Calculations on ZrCuAl2 [P4/mmm] with r²SCAN yield a Vzz at the Zr nucleus of 2.22 ×10²¹ V/m², a Zr-site field-gradient asymmetry parameter of 0.00, a Zr quadrupolar coupling magnitude of 9.43 MHz, a highest-frequency Zr NQR line of 2.83 MHz, a Vzz at the Cu nucleus of 3.42 ×10²¹ V/m² and a Cu-site field-gradient asymmetry parameter of 0.00.
With r²SCAN, we obtain for Sr₂NiCu₃Si₂ [No. 156] a Vzz at the Ni nucleus of 4.75 ×10²¹ V/m², a Ni-site field-gradient asymmetry parameter of 0.00, a Ni quadrupolar coupling magnitude of 18.6 MHz and a highest-frequency Ni NQR line of 9.30 MHz.
Calculations on NaGd₂F₇ [No. 166] with r²SCAN yield a Vzz at the Na nucleus of 0.56 ×10²¹ V/m², a Na-site field-gradient asymmetry parameter of 0.00, a Na quadrupolar coupling magnitude of 1.40 MHz, a highest-frequency Na NQR line of 0.702 MHz, a Vzz at the Gd nucleus of -16.3 ×10²¹ V/m² and a Gd-site field-gradient asymmetry parameter of 0.00.
With r²SCAN, we obtain for ScHfZrRh [P4mm] a Vzz at the Sc nucleus of 0.31 ×10²¹ V/m², a Sc-site field-gradient asymmetry parameter of 0.00, a Sc quadrupolar coupling magnitude of 1.67 MHz, a highest-frequency Sc NQR line of 0.359 MHz, a Vzz at the Hf nucleus of 3.36 ×10²¹ V/m² and a Hf-site field-gradient asymmetry parameter of 0.00.
With r²SCAN, we obtain for La₂Y₃Rh₂ [No. 12] a Vzz at the La nucleus of -5.03 ×10²¹ V/m², a La-site field-gradient asymmetry parameter of 0.08, a La quadrupolar coupling magnitude of 25.1 MHz, a highest-frequency La NQR line of 5.36 MHz, a Vzz at the Rh nucleus of -11.1 ×10²¹ V/m² and a Rh-site field-gradient asymmetry parameter of 0.51.
Calculations on SrPt₂SnSi [No. 129] with r²SCAN yield a Vzz at the Si nucleus of -2.16 ×10²¹ V/m² and a Si-site field-gradient asymmetry parameter of 0.00.
With r2SCAN+rVV10, we obtain for Na2CaIrCl8 [P2/m] a Vzz at the Na nucleus of 0.63 ×10²¹ V/m², a Na-site field-gradient asymmetry parameter of 0.44, a Na quadrupolar coupling magnitude of 1.60 MHz, a highest-frequency Na NQR line of 0.823 MHz, a Vzz at the Ca nucleus of -4.95 ×10²¹ V/m² and a Ca-site field-gradient asymmetry parameter of 0.74.
Calculations on TiPt₆Al [No. 123] with r²SCAN yield a Vzz at the Ti nucleus of 0.38 ×10²¹ V/m², a Ti-site field-gradient asymmetry parameter of 0.00, a Ti quadrupolar coupling magnitude of 2.28 MHz, a highest-frequency Ti NQR line of 0.488 MHz, a Vzz at the Al nucleus of 0.07 ×10²¹ V/m² and an Al-site field-gradient asymmetry parameter of 0.00.
With r²SCAN, we obtain for Ba₂Pt₆SnSb [No. 12] a Vzz at the Sb nucleus of 6.72 ×10²¹ V/m², a Sb-site field-gradient asymmetry parameter of 0.23, a Sb quadrupolar coupling magnitude of 88.2 MHz and a highest-frequency Sb NQR line of 26.2 MHz.
With r²SCAN, we obtain for SrMnRhO6 [P312] a Vzz at the Sr nucleus of -4.42 ×10²¹ V/m², a Sr-site field-gradient asymmetry parameter of 0.00, a Sr quadrupolar coupling magnitude of 32.6 MHz, a highest-frequency Sr NQR line of 5.43 MHz, a Vzz at the Mn nucleus of 1.01 ×10²¹ V/m² and a Mn-site field-gradient asymmetry parameter of 0.00.
Calculations on PdPtSb₂ [No. 164] with r²SCAN yield a Vzz at the Pd nucleus of -6.20 ×10²¹ V/m², a Pd-site field-gradient asymmetry parameter of 0.00, a Pd quadrupolar coupling magnitude of 98.9 MHz, a highest-frequency Pd NQR line of 29.7 MHz, a Vzz at the Sb nucleus of 3.01 ×10²¹ V/m² and a Sb-site field-gradient asymmetry parameter of 0.00.
With r²SCAN, we obtain for TaAgAl₂ [No. 123] a Vzz at the Al nucleus of 3.15 ×10²¹ V/m², an Al-site field-gradient asymmetry parameter of 0.15, an Al quadrupolar coupling magnitude of 11.2 MHz and a highest-frequency Al NQR line of 3.33 MHz.
With r2SCAN+rVV10, we obtain for CaSn2Sb [P4/mmm] a Vzz at the Sb nucleus of 27.3 ×10²¹ V/m², a Sb-site field-gradient asymmetry parameter of 0.00, a Sb quadrupolar coupling magnitude of 359 MHz and a highest-frequency Sb NQR line of 108 MHz.
With r2SCAN+rVV10, we obtain for CdIn₂GeAs₄ [No. 121] a Vzz at the Cd nucleus of 5.09 ×10²¹ V/m², a Cd-site field-gradient asymmetry parameter of 0.00, a Vzz at the In nucleus of -0.111 ×10²¹ V/m², an In-site field-gradient asymmetry parameter of 0.00, an In quadrupolar coupling magnitude of 2.06 MHz and a highest-frequency In NQR line of 0.344 MHz.
Calculations on Ti₁₀ZnSb₅ [No. 97] with r²SCAN yield a Vzz at the Zn nucleus of 4.98 ×10²¹ V/m², a Zn-site field-gradient asymmetry parameter of 0.00, a Zn quadrupolar coupling magnitude of 14.7 MHz and a highest-frequency Zn NQR line of 4.40 MHz.
With r²SCAN, we obtain for MgInSn₄ [No. 12] a Vzz at the Mg nucleus of -1.12 ×10²¹ V/m², a Mg-site field-gradient asymmetry parameter of 0.51, a Mg quadrupolar coupling magnitude of 5.41 MHz, a highest-frequency Mg NQR line of 1.55 MHz, a Vzz at the In nucleus of -9.71 ×10²¹ V/m² and an In-site field-gradient asymmetry parameter of 0.63.
Calculations on V3C2As [P63/mmc] with r²SCAN yield a Vzz at the C nucleus of 0.51 ×10²¹ V/m², a C-site field-gradient asymmetry parameter of 0.00, a Vzz at the As nucleus of -11.5 ×10²¹ V/m², an As-site field-gradient asymmetry parameter of 0.00, an As quadrupolar coupling magnitude of 86.8 MHz and a highest-frequency As NQR line of 43.4 MHz.
Calculations on BeIn2Se4 [I-4] with r2SCAN+rVV10 yield a Vzz at the Be nucleus of -0.027 ×10²¹ V/m², a Be-site field-gradient asymmetry parameter of 0.00, a Be quadrupolar coupling magnitude of 0.035 MHz, a highest-frequency Be NQR line of 0.017 MHz, a Vzz at the Se nucleus of -20.9 ×10²¹ V/m² and a Se-site field-gradient asymmetry parameter of 0.25.
Calculations on Ge(SeO3)2 [P21/c] with r²SCAN yield a Vzz at the Ge nucleus of 1.11 ×10²¹ V/m², a Ge-site field-gradient asymmetry parameter of 0.03, a Ge quadrupolar coupling magnitude of 5.27 MHz, a highest-frequency Ge NQR line of 0.879 MHz, a Vzz at the Se nucleus of -34.6 ×10²¹ V/m² and a Se-site field-gradient asymmetry parameter of 0.09.
Calculations on K3NpPu3S8 [R-3m] with r2SCAN+rVV10 yield a Vzz at the K nucleus of -1.51 ×10²¹ V/m², a K-site field-gradient asymmetry parameter of 0.27, a K quadrupolar coupling magnitude of 2.21 MHz and a highest-frequency K NQR line of 1.12 MHz.
With r²SCAN, we obtain for Ca2MgPd5Zn2 [P4/mbm] a Vzz at the Ca nucleus of -1.23 ×10²¹ V/m², a Ca-site field-gradient asymmetry parameter of 0.80, a Ca quadrupolar coupling magnitude of 1.21 MHz, a highest-frequency Ca NQR line of 0.242 MHz, a Vzz at the Mg nucleus of -0.72 ×10²¹ V/m² and a Mg-site field-gradient asymmetry parameter of 0.00.
Calculations on LiYIn2Cl6 [P21/c] with r2SCAN+rVV10 yield a Vzz at the Li nucleus of 0.012 ×10²¹ V/m², a Li-site field-gradient asymmetry parameter of 0.47, a Li quadrupolar coupling magnitude of 0.012 MHz, a highest-frequency Li NQR line of 0.006 MHz, a Vzz at the Y nucleus of 0.64 ×10²¹ V/m² and an Y-site field-gradient asymmetry parameter of 0.17.
With r²SCAN, we obtain for Ni₂Al [No. 12] a Vzz at the Al nucleus of 0.69 ×10²¹ V/m², an Al-site field-gradient asymmetry parameter of 0.00, an Al quadrupolar coupling magnitude of 2.43 MHz and a highest-frequency Al NQR line of 0.730 MHz.
With r²SCAN, we obtain for Ag₃GeF₉ [No. 15] a Vzz at the Ge nucleus of -4.04 ×10²¹ V/m², a Ge-site field-gradient asymmetry parameter of 0.36, a Ge quadrupolar coupling magnitude of 19.1 MHz and a highest-frequency Ge NQR line of 3.16 MHz.